Within GGA-PBEsol, HfTi2W3N6 (P3m1) (under biaxial strain of +2% in the (0001) plane) is found to have an electronic density of states near the Fermi level (within about 0.4 eV) of 0.398 states/eV per atom, an energy difference ΔE with respect to the unstrained lattice of 15.17 meV per atom and a half-trace of the in-plane stress tensor (compression negative) of 11.89 GPa.
BiPd (Cmc21) was studied in GGA-PBEsol, where its electronic density of states near the Fermi level (within about 0.4 eV) equals 0.461 states/eV per atom.
ZrTaNbN3 (C2/c) (uniaxial [001] strain of +1%) was studied in r²SCAN, where its electronic density of states near the Fermi level (within about 0.4 eV) equals 0.325 states/eV per atom.
Zr2Al3C4 (P63/mmc) (sheared by +1.5% between the [0001] and [11-20] axes) was studied in GGA-PBEsol, where its electronic density of states near the Fermi level (within about 0.4 eV) equals 0.112 states/eV per atom, its energy difference ΔE with respect to the unstrained lattice equals 1.425 meV per atom and its shear stress σs equals 2.572 GPa.